| compound | case | functional | remark | result |
|---|---|---|---|---|
| HF on hydroxylated monoclinic ZrO2(001) with 7.5 bridging OH per nm² | coverage 0.93 per nm², intact | r2SCAN+rVV10 | at best metastable, as a reacted form is lower in r2SCAN+rVV10 | Bader charge on the adsorbate (net, positive for electron loss) -0.05 e; adsorbate-induced shift of the vacuum level 0.11 eV |
| ring-C5 adsorbed on Rh(111) | ring-C5: a ring of bare carbon atoms | rev-vdW-DF2 | - | Bader charge on the adsorbate (net) -1.02 e; work function change upon adsorption at one adsorbate per 1.01 nm² 0.09 eV; top harmonic vibrational frequency of the adsorbed species 1004 cm-1 |
| SiCl4 adsorbed on Pt(111), with a quarter layer of O in fcc hollows (2×2) | coverage 0.94 per nm², intact | r2SCAN+rVV10 | partly dissociated, with a bond stretched by over 18%; at best metastable, as a reacted form is lower in r2SCAN+rVV10; a bond of the surface opens | Bader charge on the adsorbate (net, positive for electron loss) 0.46 e; Δφ upon adsorption 0.44 eV |
| N2 adsorbed on CN-precovered Mo(110) with 5.3 CN per nm² | 1.12 nm² cell | rev-vdW-DF2 | - | Bader charge on the adsorbate (net) -1.22 e; work function shift upon adsorption 0.10 eV; top harmonic vibrational frequency of the adsorbed species 1243 cm-1 |
| SiMe3(NMe2) adsorbed on amorphous Al2O3 with 7.2 OH per nm² | coverage 0.90 per nm², intact | r2SCAN+rVV10 | one small patch, and a learned potential made the glass; the surface is metastable, as it has a lower form | Bader charge on the adsorbate (net, positive for electron loss) 0.01 e; adsorbate-induced shift of the vacuum level -0.80 eV |
| Hf(HN(CH3)2)(NH) adsorbed on Hf/N-terminated HfN(100) | - | rev-vdW-DF2 | the program warned about an electronic state | Bader charge on the adsorbate (net) -0.08 e; work function change upon adsorption at one adsorbate per 1.03 nm² -0.80 eV; top harmonic vibrational frequency of the adsorbed species 3440 cm-1 |
| Ru(acac)3 on the Si-covered Ru(0001) surface (Si coverage 12.6 nm⁻²) | 1.59 nm² cell, acac: acetylacetonate | rev-vdW-DF2 | the surface itself rearranges; an adsorbed state may be short-lived; the layer has a lower arrangement that the search missed; the search may have missed a lower arrangement of the layer | Bader charge on the adsorbate (net) 0.06 e; work function shift upon adsorption -0.90 eV; top harmonic vibrational frequency of the adsorbed species 3107 cm-1 |
| AlCl3 adsorbed on the α-quartz SiO2(0001) surface bearing 9.7 F atoms per nm² | coverage 0.70 per nm², intact | r2SCAN+rVV10 | - | Bader charge on the adsorbate (net, positive for electron loss) 0.05 e; adsorbate-induced shift of the vacuum level 0.57 eV |
| adsorbed COH on the Al-terminated γ-TiAl(110) surface | - | rev-vdW-DF2 | - | Bader charge on the adsorbate (net) -1.98 e; work function change upon adsorption at one adsorbate per 1.37 nm² -0.12 eV; top harmonic vibrational frequency of the adsorbed species 3451 cm-1 |
| Ti(NH2)Br adsorbed on N/Ti-terminated TiN(100) | - | rev-vdW-DF2 | - | Bader charge on the adsorbate (net) -0.07 e; work function change upon adsorption at one adsorbate per 1.07 nm² 0.28 eV; top harmonic vibrational frequency of the adsorbed species 3438 cm-1 |
| SiCl2I adsorbed on RhSi(011) (MnP type, b < a < c setting) with Si termination | - | rev-vdW-DF2 | - | Bader charge on the adsorbate (net) -0.05 e; work function change upon adsorption at one adsorbate per 1.58 nm² 0.10 eV; top harmonic vibrational frequency of the adsorbed species 478 cm-1 |
| HfBr4 adsorbed on silicon (100)-(2×1) terminated with one H per dimer atom | coverage 0.85 per nm², intact | r2SCAN+rVV10 | - | Bader charge on the adsorbate (net, positive for electron loss) -0.02 e; adsorbate-induced shift of the vacuum level 0.36 eV |
| atomic H adsorbed on bare amorphous InGaZnO4 | coverage 0.86 per nm² | r2SCAN+rVV10 | a self-trapped state could be lower; the gap nearly closes, so it's sensitive to the cell and method; one small patch, and a learned potential made the glass | Bader charge on the adsorbate (net, positive for electron loss) 0.62 e; adsorbate-induced shift of the vacuum level -0.89 eV; adsorbate magnetic moment, Hirshfeld spin analysis, magnitude 0.00 μB |
| CH3CHCH on W(110) | - | rev-vdW-DF2 | some starts fell apart, so it may be short-lived | Bader charge on the adsorbate (net) -1.04 e; work function change upon adsorption at one adsorbate per 1.14 nm² -0.43 eV; top harmonic vibrational frequency of the adsorbed species 3012 cm-1 |
| Hf(OEt)4 adsorbed on 4H-SiC(0001), with one OH on each top Si atom | coverage 0.56 per nm², intact | r2SCAN+rVV10 | an idealized termination; at best metastable, as a reacted form is lower in r2SCAN+rVV10 | Bader charge on the adsorbate (net, positive for electron loss) 0.08 e; adsorbate-induced shift of the vacuum level -0.06 eV |
| MeNH2 adsorbed on hydroxylated monoclinic HfO2(-111), with 2.3 terminal OH and 2.3 bridging OH per nm² | coverage 0.76 per nm², intact | r2SCAN+rVV10 | - | Bader charge on the adsorbate (net, positive for electron loss) 0.07 e; adsorbate-induced shift of the vacuum level -0.45 eV |
| chlorotrimethylsilane molecule adsorbed on the clean (10-10) face of AlN | coverage 1.08 per nm², intact | r2SCAN+rVV10 | at best metastable, as a reacted form is lower in r2SCAN+rVV10 | Bader charge on the adsorbate (net, positive for electron loss) -0.05 e; adsorbate-induced shift of the vacuum level -1.14 eV |
| atomic N adsorbed on bare β-Si3N4(0001) | coverage 0.67 per nm² | r2SCAN+rVV10 | the surface is metastable, as it has a lower form | Bader charge on the adsorbate (net, positive for electron loss) -0.59 e; adsorbate-induced shift of the vacuum level 0.04 eV; adsorbate magnetic moment, Hirshfeld spin analysis, magnitude 0.01 μB |
| Ir(EtCp)(chd) adsorbed on Ir(111) precovered with 1.2 (EtCp) per nm² | 1.61 nm² cell, chd: 1,3-cyclohexadiene | rev-vdW-DF2 | - | Bader charge on the adsorbate (net) 0.09 e; work function shift upon adsorption -0.32 eV; top harmonic vibrational frequency of the adsorbed species 3157 cm-1 |
| TiBr2 on Si-terminated C54-TiSi2(111) | - | rev-vdW-DF2 | - | Bader charge on the adsorbate (net) 0.23 e; work function change upon adsorption at one adsorbate per 1.36 nm² 0.38 eV; top harmonic vibrational frequency of the adsorbed species 313 cm-1 |
| iPr-amd adsorbed on Al-terminated θ-CuAl2(001) | iPr-amd: N,N'-diisopropylacetamidinate | rev-vdW-DF2 | - | Bader charge on the adsorbate (net) -1.01 e; work function change upon adsorption at one adsorbate per 1.83 nm² -0.66 eV; top harmonic vibrational frequency of the adsorbed species 3119 cm-1 |
| MoO2Cl2 on a suspended single layer of MoS2 | coverage 0.72 per nm², intact | r2SCAN+rVV10 | - | Bader charge on the adsorbate (net, positive for electron loss) -0.02 e; adsorbate-induced shift of the vacuum level 0.15 eV |
| Ni(CH2CHCH)Cp adsorbed on Al/Ni-terminated NiAl(110) | - | rev-vdW-DF2 | - | Bader charge on the adsorbate (net) -1.11 e; work function change upon adsorption at one adsorbate per 0.94 nm² -1.00 eV; top harmonic vibrational frequency of the adsorbed species 3147 cm-1 |
| Ti(cyclo[CCHCHCHCH])(CH3)2Cp adsorbed on Al-terminated Al3Ti(110) | - | rev-vdW-DF2 | - | Bader charge on the adsorbate (net) -0.98 e; work function change upon adsorption at one adsorbate per 1.87 nm² -0.28 eV; top harmonic vibrational frequency of the adsorbed species 3158 cm-1 |
| Cr(CO)6/Ge(100)-p(2×2), clean surface with buckled dimers | coverage 0.78 per nm², intact | r2SCAN+rVV10 | - | Bader charge on the adsorbate (net, positive for electron loss) -0.09 e; adsorbate-induced shift of the vacuum level -0.08 eV |
| CH3CH(CH2)NCHCNC(CH2)CH2 on Ni(111) | - | rev-vdW-DF2 | - | Bader charge on the adsorbate (net) -1.18 e; work function change upon adsorption at one adsorbate per 1.32 nm² -0.90 eV; top harmonic vibrational frequency of the adsorbed species 3077 cm-1 |
| NF3 adsorbed on fluorinated wurtzite ZnO(10-10), with 11.9 F per nm² | coverage 0.75 per nm², intact | r2SCAN+rVV10 | the surface is metastable, as it has a lower form; at best metastable, as a reacted form is lower in r2SCAN+rVV10 | Bader charge on the adsorbate (net, positive for electron loss) 0.00 e; adsorbate-induced shift of the vacuum level -0.12 eV |
| adsorbed Ta(HBr)N species on the N-terminated (10-11) facet of ε-phase TaN | - | rev-vdW-DF2 | - | Bader charge on the adsorbate (net) -0.51 e; work function change upon adsorption at one adsorbate per 1.12 nm² -0.72 eV; top harmonic vibrational frequency of the adsorbed species 2293 cm-1 |
| Co(CO)2 adsorbed on Co/Si-terminated CoSi(100) precovered with 8.5 SiCl per nm² | 1.17 nm² cell | rev-vdW-DF2 | the layer rearranges into a higher form than its reference, and a lower one may exist; the search may have missed a lower arrangement of the layer | Bader charge on the adsorbate (net) -0.73 e; work function shift upon adsorption 0.06 eV; top harmonic vibrational frequency of the adsorbed species 1997 cm-1 |
| CH3CHCHC adsorbed on Ni/Si-terminated NiSi(010) (axes b < a < c) | - | rev-vdW-DF2 | - | Bader charge on the adsorbate (net) -1.92 e; work function change upon adsorption at one adsorbate per 1.16 nm² -0.39 eV; top harmonic vibrational frequency of the adsorbed species 3006 cm-1 |
| MeSH adsorbed on bare Cu2O(111) | coverage 0.81 per nm², intact | r2SCAN+rVV10 | - | Bader charge on the adsorbate (net, positive for electron loss) 0.16 e; adsorbate-induced shift of the vacuum level -0.67 eV |
| AlCl3 on the clean rutile TiO2(110) surface | coverage 0.87 per nm², intact | r2SCAN+rVV10 | - | Bader charge on the adsorbate (net, positive for electron loss) 0.33 e; adsorbate-induced shift of the vacuum level 0.99 eV |